Simulation summary

* LaCe5IrSe2 [Amm2]: PBEsol density 9.256 g/cm³, mean distance to the nearest neighbour 2.933 Å, lattice constant a 3.676 Å, lattice constant b 14.17 Å, lattice constant c 8.197 Å, mean distance from the Ce site to its first shell of neighbours 2.984 Å
* monoclinic PtS2Se2W [Pm]: HSE06+D3(BJ) theoretical band gap 0.00 eV
* tetragonal Cu4Sc3 [I4/mmm]: rev-vdW-DF2 (remark: doubtful: it includes the strain energy of another functional's geometry) formation energy -0.21 eV per atom
* rhombohedral Ag2Co3Ta2 [R3m]: r2SCAN volume 15.2 Å³ per atom
* tetragonal RhTa [P4/mmm]: HSE06 theoretical band gap 0.00 eV [measured: RhTa (phase not stated): band gap = 0 eV (a metal, no gap)]
* AlB2-type hafnium diboride, [1-100] axis strained uniaxially by +3%: PBEsol density of states within about 0.2 eV of the Fermi level 0.109 states/eV per atom, energy relative to the unstrained cell 14.44 meV/atom, uniaxial stress, positive in tension 15.84 GPa
* hexagonal C2GaHgMn4 [P-6m2], ↑↓↑↓ spin stacking of (11-20) planes: PBEsol density 9.232 g/cm³, mean distance to the nearest neighbour 2.131 Å
* hexagonal Au3Cr [P6_3/mmc], parallel magnetic moments: rMS-RPBEl density of states within about 0.4 eV of the Fermi level 0.525 states/eV per atom, spin polarisation near the Fermi level 29.94 %, largest spin moment on one atom 3.838 μB